{"compound": "Mo(NH₃)F₂* → Mo(NH₂)(HF)F* on the Mo/N-terminated β-Mo₂N(001) surface", "method": "rev-vdW-DF2", "remark": "this method missed its lab check", "forward activation barrier from the adsorbed reactant [eV]": 1.03}
{"compound": "InGaZnO₄ (amorphous, low density, 4.75 g/cm³)", "system": "Ga atom (bonded to 4 O; 2.35 Å from the defect) at interstitial H (charge +1; as a hydroxyl; nearest metals Ga at 2.3 Å, Ga at 2.6 Å, In at 2.7 Å, Ga at 2.9 Å and Ga at 3.1 Å)", "method": "DFT (r2SCAN)", "remark": "not checked against measurements; a learned potential made the glass; includes a lasting rearrangement of the glass; without the cell's charged background, about 0.2 eV higher per unit of positive charge; with the core hole its sign may differ", "initial-state gallium 1s core-electron binding energy minus its mean value in the film without defects [eV]": 0.42, "Ga 1s binding energy shift in the initial-state approximation, relative to the same atom without the defect [eV]": 0.30}
{"compound": "SiO2 on Si0.75Ge0.25(001) strained to Si", "system": "Si atom (bonded to 1 H at 1.48 Å and 3 Si at 2.36 to 2.42 Å; 0.8 Å into the Si0.75Ge0.25 from the interface) in a stack", "method": "r2SCAN ΔSCF on HSE06 geometries", "remark": "atoms' shifts narrowly missed their lab check; one small model of the interface; the alloy is an ordered stand-in; the frozen core made Si's shifts 12% too large in test molecules", "core-level shift (CLS) of Si 2p from its mean binding energy at interior sites of the Si₀.₇₅Ge₀.₂₅ [eV]": 0.15}
{"compound": "BMe3 adsorbed on β-Si3N4(0001) with 6.0 NH2 and 6.0 NH per nm²", "system": "non-dissociative adsorption, θ = 0.67 nm⁻²", "method": "ωB97M-V//r2SCAN+rVV10", "remark": "not checked against measurements", "energy of adsorption, negative when adsorption is favorable [eV]": -0.89}
{"compound": "W(110) with 3.5 Cl/nm² on the terrace", "system": "etch step *WOCl2 + *Cl → WOCl3(g) (the W is an adatom, and takes Cl from the terrace), in-plane supercell area: 1.13 nm2", "method": "rev-vdW-DF2//r2SCAN+rVV10", "remark": "not checked against measurements; a higher saddle may lie on the way; the product is barely a minimum", "reverse activation energy from the adsorbed products [eV]": -0.01}
{"compound": "bare Rh(111) surface", "system": "surface Rh atom (bonded to 9 Rh, and to O of the adsorbate; 0.1 Å above the adsorbate-free surface's top heavy atom) beside intact adsorbed MeOH, coverage 1.01 × 10¹⁴ cm⁻²", "method": "r2SCAN+rVV10", "min. Rh-Rh bond distance [Å]": 2.69, "longest Rh–Rh bond [Å]": 2.71, "distance from surface Rh to the bonded O atom of the adsorbate [Å]": 2.21}
{"compound": "amorphous In-Ga-Zn-O (In:Ga:Zn = 5:1:6)", "system": "O atom (bonded to 1 In and 3 Zn; 3.04 Å from the defect) at an O vacancy (charge 0; the missing O was bonded to 1 In and 3 Zn; nearest metals In at 1.5 Å, Zn at 1.8 Å, Zn at 1.9 Å, Zn at 2.6 Å and Zn at 3.0 Å)", "method": "DFT (r2SCAN)", "remark": "not checked against measurements; a learned potential made the glass; with the core hole its sign may differ", "initial-state oxygen 1s core-electron binding energy minus its mean value in the film without defects [eV]": 0.55, "O 1s binding energy shift in the initial-state approximation, relative to the same atom without the defect [eV]": 0.12}
{"compound": "an isolated pair of neutral N and Cl atoms", "system": "lowest electronic state found, relative to the separate atoms", "method": "scalar-relativistic LDA", "remark": "not checked against measurements", "interaction energy ΔE_int at 0.8 Å [eV]": 66.15, "interaction energy ΔE_int at 0.9 Å [eV]": 34.63, "interaction energy ΔE_int at 1 Å [eV]": 16.59, "interaction energy ΔE_int at 1.1 Å [eV]": 6.455, "interaction energy ΔE_int at 1.2 Å [eV]": 0.886, "interaction energy ΔE_int at 1.3 Å [eV]": -2.067}
{"compound": "SiH3(NEt2) adsorbed on hydroxylated monoclinic ZrO2(-111), with 4.5 bridging OH per nm²", "system": "coverage 0.75 per nm², intact", "method": "rev-vdW-DF2//r2SCAN+rVV10", "remark": "not checked against measurements; a bond of the surface opens", "energy of adsorption, negative when adsorption is favorable [eV]": -1.48}
{"compound": "gaseous SiH3(hfac)", "system": "name: (hexafluoroacetylacetonato)silane", "method": "binary-encounter-Bethe (BEB) theory on Hartree-Fock orbitals with an ωB97M-V threshold", "remark": "not checked against measurements", "maximum total ionisation cross section by electron impact [Å²]": 18.2, "electron energy at the peak of the ionisation cross section [eV]": 105}
{"compound": "an isolated pair of neutral Sn and Xe atoms", "system": "lowest electronic state found, classical scattering by the repulsive part of the potential, by centre-of-mass energy", "method": "scalar-relativistic PBE0", "remark": "not checked against measurements", "momentum-transfer cross section at 100 eV [Å²]": 6.05, "momentum-transfer cross section at 300 eV [Å²]": 3.78, "momentum-transfer cross section at 1000 eV [Å²]": 2.13, "momentum-transfer cross section at 3000 eV [Å²]": 1.13}
{"compound": "the aqueous equilibrium HS2O3⁻ ⇌ S2O3²⁻ + H⁺", "system": "ligand, in any protonation state: thiosulfate", "method": "ωB97M-V/SMD//B3LYP-D4 with 12 explicit outer waters", "remark": "the method's mean absolute error on like measurements is 1.1 log units; a structure keeps a stray imaginary mode", "acid dissociation exponent at 25 °C": 1.3, "standard reaction Gibbs energy at 25 °C [kJ mol⁻¹]": 7.7}
{"compound": "the reaction SiH3SiH2SiH2* → SiH2SiH2* + SiH3* on Si-terminated Mo3Si(110)", "method": "r2SCAN+rVV10//rev-vdW-DF2", "remark": "the same calculation in rev-vdW-DF2 missed its lab check; an adsorbate has partly split", "forward activation barrier from the adsorbed reactant [eV]": 0.20}
{"compound": "gas-phase release of a singly charged chlorine cation from SiHFCl⁺ to form SiHF", "method": "ωB97M-V//ωB97X-D3(BJ)", "remark": "not checked against measurements", "fragmentation energy at 0 K [eV]": 8.33}
{"compound": "clean TiN(100)", "system": "etch step HF(g) → F (on 1 Ti) + H (on 1 N) (HF splitting its H-F bond, starting over Ti and N), in-plane supercell area: 1.16 nm2", "method": "r2SCAN+rVV10", "remark": "not checked against measurements; no saddle was found", "E_TS − E_IS [eV]": 0.00}
{"compound": "electron-induced heterolytic cleavage LuOF → LuO⁺ + F⁻ in the gas phase", "method": "B2GP-PLYP-D3(BJ)//ωB97X-D3(BJ)", "remark": "not checked against measurements", "thermochemical threshold at 0 K [eV]": 9.10}
{"compound": "dissociation of gaseous GeCl₂(NH₂)⁻ into GeCl₂ and NH₂⁻", "method": "ωB97M-V//ωB97X-D3(BJ)", "remark": "not checked against measurements", "fragmentation energy at 0 K [eV]": 4.04}
{"compound": "perovskite CaTiO3", "system": "(111) film at +2% biaxial strain, space group Pc", "method": "DD-PBE0 on r2SCAN+rVV10 geometries", "remark": "not checked against measurements", "calculated bandgap [eV]": 4.0}
{"compound": "Al₀.₆₇Sc₀.₃₃N:Be,O (rock salt, Be cation fraction 2.08%, O anion fraction 2.08%)", "system": "stress-free, Al₃₁Sc₁₆BeN₄₇O SQS supercell, one configuration", "method": "DFT (r2SCAN)", "remark": "not checked against measurements", "a-axis lattice parameter [Å]": 4.217}
{"compound": "O₂ molecule at an interstitial site in amorphous InGaZnO with an In:Ga:Zn ratio of 2:1:2", "system": "at the edge of a void, settling at charge 0 as a triplet O₂ molecule attached by a 2.36 Å O–Zn bond, the remaining O having zero metal coordination", "method": "hybrid DFT (HSE06)", "remark": "a learned potential made the glass; not checked against measurements, and a related check on crystals missed; one site in one model", "(0/2-) charge transition level below the CBM [eV]": 0.28, "(0/-) charge transition level below the CBM [eV]": 0.37, "(-/2-) charge transition level below the CBM [eV]": 0.18}
{"compound": "gas-phase reaction CoCp(cod) → CoCp + cod", "system": "cod: 1,5-cyclooctadiene", "method": "a collision-limit estimate on ωB97M(2)//PBE0-D3(BJ)", "remark": "not checked against measurements; far from the other functionals", "log10 of an upper bound on the high-pressure rate constant in s⁻¹ at 200 °C": -27.9, "log10 of an upper bound on the high-pressure rate constant in s⁻¹ at 300 °C": -19.5, "log10 of an upper bound on the high-pressure rate constant in s⁻¹ at 400 °C": -13.6}
{"compound": "cation-deficient wurtzite AlN with 2.08% of cation sites vacant to compensate Zr on 6.25% of cation sites", "system": "(0001) layer biaxially strained by +2%, one Al₄₄Zr₃N₄₈ quasirandom cell, no configurational averaging", "method": "r2SCAN+rVV10", "mean Bader net atomic charge on aluminum [e]": 2.50, "mean Bader net atomic charge on zirconium [e]": 2.33, "mean Bader net atomic charge on nitrogen [e]": -2.43}
{"compound": "reaction C2* → 2 C* on Ni-terminated δ-Ni2Si(100) (axes b < a < c)", "method": "harmonic transition-state theory on r2SCAN+rVV10//rev-vdW-DF2", "remark": "the same calculation in rev-vdW-DF2 missed its lab check on barriers; the surface itself rearranges", "base-10 logarithm of the forward reaction rate constant in s⁻¹ at 200 °C": -11.1, "base-10 logarithm of the forward reaction rate constant in s⁻¹ at 300 °C": -6.9, "base-10 logarithm of the forward reaction rate constant in s⁻¹ at 400 °C": -3.9, "lg(k_rev/s⁻¹) at 300 °C, site-normalised, unit coverages": 1.6}
{"compound": "an O dangling bond (backed by one Hf) near the interface of amorphous HfO2 on monolayer WS2", "system": "1.4 Å into the amorphous HfO2 from interface 1, total charge 0, reaction: O-H + H′2 → O-H′ + HH′", "method": "HISS", "remark": "one path at one site in one model; not checked against measurements", "energy barrier from the initial state to the transition state [eV]": 1.82, "reverse barrier [eV]": 1.75, "reaction energy ΔE_r (E_FS − E_IS) [eV]": 0.07}
{"compound": "unsupported monoclinic θ-Al₂O₃(001) film (C2/m, 6 cation layers)", "system": "indices based on a 11.8 × 2.9 × 5.6 Å unit cell, 2×1 supercell, coverage of 2 HCl per 34 Å² on each side", "method": "LDA on r2SCAN+rVV10 geometries", "remark": "not checked against measurements; sensitive to the arrangement of H", "absolute vacuum-level difference between the two surfaces [eV]": 0.00}
{"compound": "amorphous In-Ga-Zn-O (In:Ga:Zn = 1:3:6)", "system": "Zn atom (bonded to 3 O; to 4 O without the defect; 2.61 Å from the defect) at an O vacancy holding one H (charge -1; as H on metal; the missing O was bonded to 1 Ga and 3 Zn; nearest metals Ga at 1.8 Å, Zn at 1.9 Å, Zn at 2.2 Å, Zn at 2.6 Å and Zn at 3.3 Å)", "method": "LAK on r2SCAN geometries", "remark": "such values missed their lab check; a learned potential made the glass; metals trap two of the electrons, and in HSE06 such forms are almost never as stable as charge +1", "⁶⁷Zn NMR quadrupolar coupling parameter C_Q [MHz]": 53.0}
{"compound": "SiH₂N(CH₃)₂(a) → SiHN(CH₃)₂(a) + H(a) on CoSi(100)-Co/Si", "method": "rev-vdW-DF2", "d(Si–H) at the transition state for the bond being cleaved [Å]": 2.36, "absolute value of the transition-state imaginary frequency, frozen slab [cm-1]": 250, "net atomic Bader charges summed over the adsorbate in the transition state [e]": 0.12, "E_ZPE(TS) − E_ZPE(IS) [eV]": -0.06}
{"compound": "gas-phase reaction Y(OtBu)3 + NH3 → Y(NH2)(OtBu)2 + tBuOH", "method": "CCSD(T)//PBE0-D3(BJ)", "remark": "not checked against measurements", "enthalpy of reaction at 298 K [kJ mol⁻¹]": 84.3}
{"compound": "the reaction CNC(CH3)NCHO* → CHNC(CH3)NC* + O* on Ir(111)", "method": "harmonic transition-state theory on RPBE//rev-vdW-DF2", "base-10 logarithm of the forward reaction rate constant in s⁻¹ at 200 °C": 0.0, "base-10 logarithm of the forward reaction rate constant in s⁻¹ at 300 °C": 2.2, "base-10 logarithm of the forward reaction rate constant in s⁻¹ at 400 °C": 3.8, "lg(k_rev/s⁻¹) at 300 °C, site-normalised, unit coverages": 4.4}
{"compound": "tetragonal (P42/nmc) Hf₀.₅Zr₀.₅O₂ doped with 6.25 at.% Si (cation basis)", "system": "film constrained in plane to the (111) net of the polar phase, biaxially strained by 0%, own lowest-energy orientation, alloy modeled by one Hf₁₅Zr₁₅Si₂O₆₄ SQS", "method": "DFT (PBEsol)", "remark": "the same calculation in r2SCAN+rVV10 missed its lab check; the tetragonal cell is distorted, and is tetragonal only on average", "ΔE vs. polar Pca21 film [meV per formula unit]": -15.0}
{"compound": "V_Al on the Al/Ni-terminated (110) surface of CsCl-type NiAl", "system": "bulk-terminated surface", "method": "DFT (r2SCAN)", "remark": "not checked against measurements", "effective formation energy E_f,eff at T = 300 °C, referenced to the stoichiometric bulk [eV]": 1.66}
{"compound": "(100)-oriented Si₀.₅Ge₀.₅ (2×1 surface reconstruction, termination of 1 Cl/dimer atom)", "system": "recoil ejection of Cl from the surface, Cl recoil perpendicular to and away from the surface, outermost site, 1 Cl–Ge surface bond, cell area 1.22 nm², 0 K", "method": "r2SCAN+rVV10 on r2SCAN geometries", "remark": "not checked against measurements", "energy to remove a neutral Cl atom to infinity without relaxation [eV]": 3.67}